Formula	Space group	Theory	Remark	Result
Nb8Ni3Ru	C2/m, No. 12	DFT (PBEsol)	doubtful: the cells may differ in a second way, such as a distortion that only some of them made, so their differences needn't come from the stated change	largest normal-mode wavenumber at the simulation cell's Brillouin-zone center 259.3 1/cm
KMg4Sb3	R-3m, No. 166	mTASK	-	m_h* (harmonic average over directions) 0.406 mₑ
BeCN2	I-4m2, No. 119	DFT (PBEsol)	-	static k value 6
PbSSeSr	P4/mmm, No. 123	DFT (PBEsol)	-	volume per atom 28 Å3/atom